Simulation summary

When a Si dangling bond (backed by three O) with added F near the interface of nitrided SiO2 on Si0.75Ge0.25(110) strained to Si (6.1 Å into the amorphous SiO2 from interface 1) is calculated with HSE06 (remark: one site in one model; the site was built around H, so may be tight; a lower structure may be missing; not checked against measurements), the E_B for F relative to F_i 5.9 Å into a-SiO₂ (E_F at Si₀.₇₅Ge₀.₂₅ VBM, E_B > 0 bound) is 3.92 eV, the F dissociation energy to an interstitial site 5.9 Å into a-SiO₂, midgap E_F of Si₀.₇₅Ge₀.₂₅ (positive if bound) is 3.56 eV and the F dissociation energy to an interstitial site 5.9 Å into a-SiO₂, E_F at the Si₀.₇₅Ge₀.₂₅ CBM (positive if bound) is 3.12 eV.
When a Zn atom (bonded to 4 O at 1.93 to 2.09 Å) in amorphous Ga-Zn oxide (Ga:Zn = 1:2) (defect-free, quenched sample 5) is calculated with LAK on r2SCAN geometries (remark: such values missed their lab check; a learned potential made the glass), the ⁶⁷Zn NQCC (C_Q) is -23.6 MHz.
When a shorted capacitor of polar (Pca21) ZrO2 (001) between Ti-ended TiN(111) electrodes (8 cation planes thick, rock-salt TiN strained to fit the film, abrupt single-domain model, polarization counted from cubic fluorite, with 1/2 O removed for each outermost cation at its top interface, polarized toward the top interface) is calculated with LDA on r2SCAN+rVV10 geometries (remark: the same calculation in HSE06 missed its lab check; a band edge is near the Fermi level in r2SCAN+rVV10, so carriers may spill into the film; electrons in the film probably pin an interface's barrier), the Φ_n (P pointing away from the interface) is 0.71 eV, the electron injection barrier at the electrode to which the polarization points is 0.24 eV, the Φ_p (P pointing away from the interface) is 3.11 eV and the hole SBH at the interface on the head side of the polarization vector is 3.59 eV.
When the reaction Al(CH₃)₃* → Al(CH₃)₂* + CH₃* on Ru(0001) precovered with 2.5 acac per nm² (1.59 nm² cell, acac: acetylacetonate) is calculated with harmonic transition-state theory on RPBE//rev-vdW-DF2 (remark: the barrier may be too low, as DFT didn't follow the whole path; any barrier to entering the layer is left out; the saddle is mainly another motion than the bond's breaking; may be too fast, as any rise to the separated fragments isn't counted), the log10 γ (reaction probability per gas-phase collision with the surface, no blocking by the layer, 300 °C) is -8.8.
When an O atom (neighbours Zn at 1.84 Å (which has 3 O), Zn at 1.89 Å (4 O), In at 2.02 Å (5 O); 3.56 Å from the defect) at an O vacancy (charge 0; the missing O was bonded to 1 In and 3 Zn; nearest metals Zn at 1.7 Å, In at 2.4 Å, Zn at 2.4 Å, Zn at 2.7 Å and Zn at 3.0 Å) in amorphous In-Zn mixed oxide with a molar In-to-Zn ratio of 1:2 (1 eV broadening, energy scale calibrated to ZnO's measured peak) is calculated with r2SCAN with a full core hole (remark: such values missed their lab check; a learned potential made the glass), the onset energy of the oxygen K-edge NEXAFS spectrum at the 0.25 Mb level is 531.47 eV, the center of gravity of the O K-edge absorption from 528 to 548 eV is 538.59 eV, the E_peak (O K-edge XAS, peak 1 of 3) is 532.9 eV, the O K-edge XAS peak position (peak 2 of 3) is 537.3 eV and the energy of the 3rd of 3 absorption maxima at the oxygen K edge is 540.0 eV.
When a free-standing (100) film of 8 cation layers cut from tetragonal (P42/nmc) Hf0.5Zr0.5O2 (indexed on a 3.6 × 3.6 × 5.2 Å cell, Hf and Zr in alternate planes, bare) is calculated with one-shot HSE06 on r2SCAN+rVV10 orbitals and geometries (remark: this method missed its lab check; it may have no barrier to the lower form; only metastable; the k-mesh can miss a band edge), the bulk-referenced ionization potential (average of the two surfaces) is 7.93 eV.
We ran PBE0-D3(BJ)//ωB97X-D3(BJ) on the reactant complex of the gas-phase ligand exchange Rh(acac)(cod) + AlCl3 → Rh(cod)Cl + Al(acac)Cl2 (singlet; acac: acetylacetonate, cod: 1,5-cyclooctadiene) (remark: not checked against measurements) and found that its H − H(separated reactants) at 298 K is -144.8 kJ mol⁻¹.
We ran r2SCAN ΔSCF on a W atom (bonded to 10 W at 2.59 to 3.18 Å, 1 Si at 2.68 Å and 1 Hf at 3.34 Å; bonded to the added Si; in the electrode's outer plane) at Si on Hf's site (2.0 Å into the monoclinic HfO2(010) from the electrode's outer plane) in a stack of W(110)/m-HfO₂(010)/W(110) MIM structure with 5.6 added oxygen atoms per nm² (remark: atoms' shifts narrowly missed their lab check; one small model of the interface; includes a wider rearrangement of the stack) and found that its W 4f core-level shift relative to the same atom in the defect-free structure is -0.58 eV.
We ran HSE06 on the Mg(Ga)–N(P) pair in cubic gallium phosphide (in its lowest form at each charge) (remark: not checked against measurements) and found that its ΔE^f (q = -1, E_F = E_v, hydrostatic, ΔV/V_0 = -1.5%) is -140 meV, its ΔE^f (q = -1, E_F = E_v, hydrostatic, ΔV/V_0 = +1.5%) is 132 meV, its formation energy shift for q = -1 at E_F = E_V under -2% in-plane biaxial strain on (001), energetically preferred orientation is -310 meV, its formation energy shift for q = -1 at E_F = E_V under +2% in-plane biaxial strain on (001), energetically preferred orientation is 50 meV, its E_form(ε = -1%) − E_form(ε = 0), uniaxial σ ∥ [110], q = -1, E_F = E_V, lowest-energy orientation is -123 meV and its E_form(ε = +1%) − E_form(ε = 0), uniaxial σ ∥ [110], q = -1, E_F = E_V, lowest-energy orientation is 5 meV.
When an N atom (bonded to 2 H and N) of intact adsorbed N2H4 on clean Ge(100)-p(2×2) with buckled dimers (coverage 0.78 per nm²) is calculated with r2SCAN ΔSCF on r2SCAN+rVV10 geometries (remark: less sure, as electrons probably drifted into a level that the hole pulls down), the BE(N 1s) relative to E_vac of the surface prior to adsorption (single-line experimental calibration) is 405.35 eV.
When HfCp(NMe2)3 adsorbed on hydroxylated monoclinic HfO2(001), with 7.6 bridging OH per nm² (coverage 0.95 per nm², intact) is calculated with RPBE-D3//r2SCAN+rVV10 (remark: not checked against measurements; partly dissociated, with a bond stretched by over 18%; at best metastable, as a reacted form is lower in r2SCAN+rVV10), the ΔE_ads (negative means binding) is -0.90 eV.
When an ordered monolayer of the carboxylic acid C9H18O2 (R-COOH → RCOO* + H*, R = octyl, H* on a surface anion) on bare (110)-oriented RuO₂ surface is calculated with r2SCAN+rVV10 on rev-vdW-DF2 geometries (remark: not checked against measurements; r2SCAN+rVV10's magnetism here may be an artefact; a small difference, which magnifies errors; at one density or more, without spin, though the layer may be magnetic), the ΔE per added molecule (2.55 → 3.40 molecules/nm², ΔE < 0 favorable) is -2.1 eV.